Simulation summary

| Compound | Space group | System | Method | Remark | Result |
|---|---|---|---|---|---|
| low-density amorphous InGaZnO₄ (5.24 g/cm³) | - | H atom (neighbours Ga at 1.61 Å (which has 4 O), Ga at 1.79 Å (4 O); nearest O at 2.26 and 2.41 Å) at interstitial H (charge -1; as H on metal; nearest metals Ga at 1.6 Å, Ga at 1.8 Å, Ga at 2.6 Å, Zn at 2.7 Å and Zn at 3.4 Å) | HSE06 on r2SCAN geometries | such values missed their lab check, which had only other elements; a learned potential made the glass; usually not the lowest form at this charge | electric quadrupole coupling constant C_Q of the ²H nucleus 0.063 MHz; η (EFG) 0.63 |
| wurtzite AlN with Lu on 41.7% of the cation sites | - | stress-free, one quasi-random Al28Lu20N48 cell, single domain | HSE | not checked against measurements | stiffness tensor element c11 259 GPa; stiffness tensor element c12 131 GPa; stiffness tensor element c13 127 GPa; stiffness tensor element c33 194 GPa; stiffness tensor element c44 85 GPa |
| fluorinated α-Al₂O₃(0001) with 10.2×10¹⁴ F/cm² | - | reaction AlCl2* + F* → Al vacancy + AlFCl2(g) at a top Al atom (originally bonded to 3 F and 3 O), on a reconstructed surface, cell area 1.37 nm² | HSE06-D3(BJ)//r2SCAN+rVV10 | not checked against measurements; a state may be metastable; the starting site has a lower form; the surface has many rebuilt forms, and lower ones may exist | desorption energy of the volatile etch product 4.74 eV |
| Au | Fm-3m, no. 225 | Co_Au | RPBE | - | Co defect site moment along the supercell's total magnetic moment 2.02 μ_B |
| bixbyite In2O3 | Ia-3 | Mo on In's site, on the In site with 6 O neighbours at a mean 2.19 Å, net spin 0 μB at charge +3 and 1 μB at charge +2 | HSE06 + one-dimensional multiphonon theory | from an extrapolated curve; other routes probably dominate; such values missed their lab check badly, and real capture can be far faster | direct multiphonon electron capture cross-section at 300 K, charge state +3 3.4e-15 cm²; direct multiphonon electron capture cross-section at 150 K, charge state +3 7.4e-15 cm²; direct multiphonon electron capture cross-section at 450 K, charge state +3 2e-15 cm²; direct multiphonon rate coefficient for electron capture at T = 300 K into the defect with initial charge q = +3 8.5e-08 cm³/s; activation energy of the electron capture cross-section near 300 K, charge state +3 -0.03 eV |
| Er-doped polar orthorhombic ZrO₂ (Pca2₁) with Er on 6.25% of cation sites and charge-compensating vacancies on 1.56% of O sites | - | single-domain (111) epitaxial film at -2% in-plane biaxial strain, single Zr₃₀Er₂O₆₃ SQS, 1 ∥ long axis, 3 ∥ polarization defined relative to the fluorite phase | r2SCAN+rVV10 | not checked against measurements | stiffness tensor element c44 83 GPa; stiffness tensor element c55 84 GPa; stiffness tensor element c66 119 GPa |
| 4H-SiC (P63mc) doped with antimony to 1.0×10²¹ cm⁻³ (2.08% of the silicon sites) | - | dopants: neutral and periodic, site: hexagonal, neighbors: 4 C, lattice: undoped r2SCAN, site symmetry: 3m, SOC: off | LAK on r2SCAN geometries | not checked against measurements; another form is close in energy, and other methods may prefer it | host-core-aligned shift of the valence band maximum (VBM) with doping -0.040 eV; spectral weight retained by the valence band edge 99 %; Sb character at the top of the valence band 0.8 %; conduction-band shift ΔE_c relative to the undoped crystal, aligned at the host cores -0.087 eV; unfolded spectral weight of the conduction band minimum 99 %; Sb contribution to the conduction band minimum 7.8 % |
| D022 TaGa₃ | - | crystal structure from r2SCAN | GGA-PBEsol | - | average Fermi velocity 5.28 ×10⁵ m/s |
| α-cristobalite SiO₂(101) surface with 4.9 single silanol groups per nm² | - | C atom (in a molecule with no bond to the surface; bonded to H, O and C) of intact adsorbed benzaldehyde, adsorbed at a surface density of 0.61 × 10¹⁴ per cm² | r2SCAN ΔSCF on r2SCAN+rVV10 geometries | not checked against measurements; less sure, as electrons probably drifted into a level that the hole pulls down | core-level C 1s binding-energy shift (relative to C bonded to H, O and C in gaseous benzaldehyde) 0.24 eV; final-state (screening) part of the C 1s shift (relative to C bonded to H, O and C in gaseous benzaldehyde) -0.95 eV |
| amorphous indium gallium zinc oxide with an atomic ratio of In:Ga:Zn = 4:2:3 | - | Zn atom (with a share of the trapped electrons; neighbours O at 1.93, 2.00 and 2.08 Å; nearest metal In at 2.52 Å; 1.8 Å from the defect) at an O vacancy holding one H (charge -1; as H on metal; the missing O was bonded to 1 In, 1 Ga and 1 Zn; nearest metals Zn at 1.8 Å, In at 1.8 Å, In at 2.8 Å, In at 2.9 Å and Ga at 3.1 Å) | LAK on r2SCAN geometries | such values missed their lab check; a learned potential made the glass; metals trap two of the electrons, and in HSE06 such forms are almost never as stable as charge +1 | ⁶⁷Zn NMR quadrupolar coupling parameter C_Q 16.5 MHz; η (EFG) 0.51 |
| bare MgO(100) | - | surface Mg atom (bonded to 5 O, and to F of the adsorbate; 2.2 Å below the adsorbate-free surface's top heavy atom) beside reacted CF2 (split into CO (with O from the slab, on Mg) and 2 × F (on Mg)), coverage 0.71 per nm² | HSE06 ΔSCF on r2SCAN+rVV10 geometries | its lab check passed, but had no case like this; other products may be lower | binding energy offset of the magnesium 2p3/2 photoemission peak from the substrate's own peak 0.33 eV |
| CCC adsorbed on Al/Rh-terminated RhAl(110) | - | - | rev-vdW-DF2 | this method missed its lab check | reaction energy of formation from gaseous CH₄ and gaseous H₂ 6.50 eV |
| one Rh atom on a free-standing trigonal-prismatic (1H) WS₂ monolayer missing two adjacent S atoms from its upper face | - | adatom binding site reached from the lower side | r2SCAN+rVV10 | this method missed its lab check | z − z_mid, with z_mid the mid-plane of the sheet -2.74 Å |
| tetragonal HfO₂ (P42/nmc) | - | coherent with the (001) plane of the polar phase at +1% biaxial strain, in its own most stable orientation | r2SCAN+rVV10 | not checked against measurements | orientationally averaged ε_∞ 4.73 |
| gas-phase reaction ScCp2Cl → ScCp2 + Cl | - | - | a collision-limit estimate on ωB97M(2)//PBE0-D3(BJ) | not checked against measurements | log10 of an upper bound on the high-pressure rate constant in s⁻¹ at 200 °C -37.5; log10 of an upper bound on the high-pressure rate constant in s⁻¹ at 300 °C -28.0; log10 of an upper bound on the high-pressure rate constant in s⁻¹ at 400 °C -21.4 |
| WCl₆ adsorbate on the clean (0001) surface of ruthenium | - | associative (non-dissociative) adsorption at 0.99 nm⁻² | rev-vdW-DF2 | the same calculation in r2SCAN+rVV10 missed its lab check; at best metastable, as a reacted form is lower in r2SCAN+rVV10 | adsorption energy, negative when adsorption is favourable -3.40 eV |
| 3C-SiC | F-43m, no. 216 | Cu_Si, charge q = 0, 2S = 3 | GGA-PBEsol | from a small supercell, whose images affect the defect strongly | diagonal element of the isotropic on-site force-constant matrix of Cu 10.7 eV/Å² |
| two-atom system of uncharged Ne and Ti in free space | - | lowest state found, E_int/V_nn, with V_nn the nuclear repulsion energy | scalar-relativistic r2SCAN | not checked against measurements; r2SCAN's free Ti atom has a configuration that isn't the lowest in CCSD(T) | Coulomb screening factor for atoms 2.2 Å apart 0.000194; Coulomb screening factor for atoms 2.4 Å apart 0.000103; Coulomb screening factor for atoms 2.6 Å apart 5.61e-05; Coulomb screening factor for atoms 2.8 Å apart 2.92e-05 |
| amorphous indium gallium zinc oxide with an atomic ratio of In:Ga:Zn = 3:1:1 | - | O atom (bonded to 2 In and 2 Zn; 3.52 Å from the defect) at an O vacancy (charge +2; the missing O was bonded to 2 In and 1 Zn; nearest metals In at 2.6 Å, In at 2.6 Å, Zn at 2.9 Å, Ga at 3.1 Å and In at 3.5 Å) | r²SCAN | such values missed their lab check; a learned potential made the glass; includes a lasting rearrangement of the glass | ¹⁷O NMR quadrupolar coupling parameter C_Q 3.13 MHz; η (EFG) 0.85 |
| vertical heterostructure of anti-aligned WSe₂ (bottom, AbA) and MoSe₂ (top, CbC) monolayers | - | anion positions in capital letters, lowest plane first, strained to remove the lattice mismatch | rev-vdW-DF2 with spin-orbit coupling | not checked against measurements | VBM at K relative to the vacuum level above -5.123 eV; layer-projected weight of the valence band maximum (VBM) on layer 1 from the bottom 99 %; layer-projected weight of the valence band maximum (VBM) on layer 2 from the bottom 1 %; conduction band minimum at 0.56 of the way along Γ–K relative to the top vacuum level -4.079 eV; fraction of the CBM probability density in layer 1 from the bottom 36 %; fraction of the CBM probability density in layer 2 from the bottom 64 % |
| the gas-phase dissociative electron attachment e⁻ + GaO2 → GaO⁻ + O | - | - | PBE0-D3(BJ)//ωB97X-D3(BJ) | not checked against measurements | thermodynamic threshold energy at 0 K 0.63 eV |
| gaseous SiPhCl3 | - | name: trichloro(phenyl)silane | ωB97M-V without VV10//ωB97X-D3(BJ) | - | dipole moment μ 2.64 D |
| gaseous Cu(Me-amd) | - | 10 Pa in 100 Pa of N2, Me-amd: N,N'-dimethylacetamidinate | unimolecular rate theory on PBE0-D3(BJ) | the same calculation in ωB97M-V missed its lab check on main-group rates; the vapour is mostly oligomers, which may decompose faster; faster routes may be missing | log10(k_max / s⁻¹) for total one-step unimolecular decomposition via monomers at 100 °C, with k_max an upper bound -27.3; log10(k_max / s⁻¹) for total one-step unimolecular decomposition via monomers at 200 °C, with k_max an upper bound -16.2; log10(k_max / s⁻¹) for total one-step unimolecular decomposition via monomers at 300 °C, with k_max an upper bound -9.1; log10(k_max / s⁻¹) for total one-step unimolecular decomposition via monomers at 400 °C, with k_max an upper bound -4.3; temperature at which an upper bound on the total one-step unimolecular decomposition rate by way of monomers reaches 0.01 s⁻¹ 470 °C |
| Σ57 (227)[1-10] symmetric tilt grain boundary in CsCl-type NiAl | - | - | r²SCAN | not checked against measurements | separation energy 3.55 J/m2 |